Simulation summary

[DFT-r2SCAN] CaRu2O6 (space group P-31m, no. 162), (11-20) surface plane, 10.4 Å slab: mean distance to the nearest neighbour = 1.912 Å, distance between the film's outermost nuclei = 9.819 Å, shortest distance between two atoms = 1.681 Å
[rev-vdW-DF2] Sn3S2SeTe3 (space group R3, no. 146): density of states within about 0.4 eV of the Fermi level = 0.451 states/eV per atom
[DFT-HSE06] MoCu3Te4 (space group P-43m), neutral Te vacancy, 32-atom cell, from the pure elements (remark: doubtful: it includes the strain energy of another functional's geometry): defect formation energy = 2.7 eV
[BEEF-vdW] Sr2Zn4GeSi3 (space group P-4m2, no. 115), neutral hydrogen interstitial (H(i)), simulation box of 30 atoms: density of states within about 0.4 eV of the Fermi level = 0.194 states/eV per atom
[r2SCAN+D3(BJ)+SOC] YZrGe (space group I4/mmm), As substituting for Ge, 1 in 10: density of states within about 0.4 eV of the Fermi level = 0.946 states/eV per atom
[MS0] ZrW2O8 (space group C2/c, no. 15): mean electron mass = 1.40 electron masses
[DFT-r2SCAN] PrTeCl (space group P4/nmm) (remark: doubtful: so small a gap may close between the k-points): calculated band gap = 0.0 eV
[DFT-r2SCAN] VSn2 (space group P6222, no. 180), (0001) surface plane, 7.3 Å slab (remark: doubtful): work function = 4.3 eV
[HISS] V3GaN (space group Cmcm, no. 63): density of states within about 0.4 eV of the Fermi level = 0.431 states/eV per atom
[DFT-PBEsol] Mg6VFeO8 (space group P4/mmm, no. 123), neutral vacancy on the oxygen sublattice (v(O)) (next to 1 Fe, 4 Mg and 1 V), simulation box of 32 atoms: density of states within about 0.4 eV of the Fermi level = 0.299 states/eV per atom, spin polarisation near the Fermi level = -8.83 %, net spin moment of the cell = 12.56 μB, largest spin moment on one atom = 3.232 μB
[DFT-PBEsol] MgYCuP2 (space group P3m1, no. 156): lowest optical phonon at the zone centre (negative if imaginary) = 102.1 cm⁻¹
[DFT-HSE06] Sr2UCu2S5 (space group C2/m, no. 12): largest spin moment on one atom = 1.871 μB
[LAK] Ta2Co3Ni3Al4 (space group I4/mmm, no. 139) (remark: doubtful: it includes the strain energy of another functional's geometry): energy of mixing from TaCo3Al2 and TaNi3Al2 in the P4/mmm structure = 17.14 meV/atom
[DFT-PBEsol] GeSi2 (space group P21/m, no. 11), neutral vacancy on the silicon sublattice (VSi) (site 3 of 4), simulation box of 48 atoms: calculated gap between filled and empty levels = 0.000 eV
[DFT-r2SCAN] TaWMo4Al2 (space group R-3m, no. 166), (11-20) surface plane, 4.4 Å slab: density of states within about 0.2 eV of the Fermi level = 0.699 states/eV per atom
[DFT-r2SCAN] ScTiIrNi (space group F-43m), Zn substituting for Ni, 1 in 8: density of states within about 0.4 eV of the Fermi level = 0.827 states/eV per atom